[PBEsol+DMFT] ScHfRuCo [F-43m]: maximum long-time d-shell magnetic moment in the paramagnetic phase = 0.245 Bohr magnetons, highest instantaneous on-site magnetic moment of the d electrons = 1.443 Bohr magnetons
[r2SCAN+SOC] Ba₄AgZn [P4/mmm], magnesium-for-zinc substitution (Mg_Zn), substitution level 1/4: N(E) within ~0.4 eV of EF = 1.006 states/eV per atom
[HISS+SOC] (100)-oriented HfSnGe₂O₈ surface [Cmmm], slab thickness = 9.7 Å (remark: doubtful: it includes the strain energy of another functional's geometry): specific surface energy = 1.36 J/m²
[rev-vdW-DF2] ordered Al₀.₇₅Ga₀.₂₅SI [Cm] (remark: doubtful: it includes the strain energy of another functional's geometry): E_mix (ref. GaSI and AlSI, both Pmn21) = 0.784 meV atom⁻¹